Q: What does r²SCAN+rVV10 give for the etch step *Zn + *OH + HF(g) + HF(g) → *Zn-F + HF(g) + H2O(g) (HF turning OH into H2O, with a second HF as the proton's relay) on wurtzite ZnO(0001) carrying 5.6 bridging OH groups per nm² (in-plane cell area of 1.08 nm²) (remark: the polar slab has an unscreened field)?
A: The shift in the out-of-plane dipole per cell relative to the pre-step surface (positive toward vacuum, after reaction and loss of any volatile product) is -0.37 e Å.

Q: What does r²SCAN+rVV10 give for the etch step ClF3(g) → ClF (near the surface, with no covalent bond to it) + F (held as an anion, near the surface but with no covalent bond to it) + F (on the site's own Si), with the surface's Si-Si parted (the first reaction of ClF3 near the Si-Si dimer bond of (*Si)2(*SiCl)SiCl) on (2×1) Si(100) with one chlorine atom chemisorbed on each atom of the surface dimers (in-plane cell area of 1.18 nm²) (remark: the path was followed in a higher electronic state)?
A: The change in surface-normal dipole per cell with products adsorbed vs. the pre-reaction surface (outward positive) is -0.10 e Å.

Task: estimate the r²SCAN+rVV10 result for the reaction O-Al(acac)2* + H2O + H2O → O-Al(OH)(acac)* + Hacac + H2O (co-reactant's ligand exchange; following O-H* + Al(acac)3 → O-Al(acac)2* + Hacac; the grafted Al is bonded to one O of the surface) on OH-terminated α-cristobalite SiO₂(101) with 4.9 OH nm⁻² as single silanols (simulation cell of area 1.63 nm²).
Answer: shift in the cell's dipole toward the vacuum after the step and purge of any gaseous product, referenced to the pre-step surface -0.05 e Å

Q: What does r²SCAN+rVV10 give for the reaction N-WF3(NH2)2* + NH3 → N-WF2(NH2)3* + HF (co-reactant's ligand exchange; following N-H* + WF6 → N-WF5* + HF and then N-WF5* + NH3 → N-WF4(NH2)* + HF and then N-WF4(NH2)* + NH3 → N-WF3(NH2)2* + HF; the grafted W is bonded to one N of the surface; one surface proton has also moved) on β-phase Si₃N₄(0001) at coverages of 6.0 NH₂ nm⁻² and 6.0 NH nm⁻² (simulation cell of area 1.50 nm²)?
A: The shift in the cell's dipole toward the vacuum after the step and purge of any gaseous product, referenced to the pre-step surface is -0.09 e Å.

Q: What does r²SCAN+rVV10 give for the etch step *OH + *OH → *O + H2O(g) (H2O forming from OH and a neighbouring OH; once the site has reacted with 2 HF) on clean β-Ga₂O₃(010) surface (in-plane cell area of 1.37 nm²) (remark: the saddle covers only a later part of the step; the surface is metastable, as it has a lower form)?
A: The outward dipole moment of the cell at the TS relative to the unreacted surface is -0.04 e Å.

Task: estimate the r²SCAN+rVV10 result for the etch step F2(g) → F (on a further Ge) + F (on the site's neighbour Ge and the site's own Ge), with the surface's Ge-Ge (the named bond) parted (the first reaction of F2 near the Ge-Ge back bond of (*Ge)2GeF2; once the site has reacted with 1 HF) on Ge(111), with one H on each top Ge atom (1.25 nm² cell).
Answer: change in surface-normal dipole per cell with products adsorbed vs. the pre-reaction surface (outward positive) -0.17 e Å

Q: What does r²SCAN+rVV10 give for the etch step NF3(g) → F (on 1 In) + NF2 (on 1 As) (NF3 breaking its N-F bond) on clean In₀.₅Ga₀.₅As(110) surface (in-plane cell area of 1.46 nm²) (remark: the alloy is an ordered stand-in)?
A: The outward dipole moment of the cell at the TS relative to the unreacted surface is 0.08 e Å and the change in surface-normal dipole per cell with products adsorbed vs. the pre-reaction surface (outward positive) is -0.38 e Å.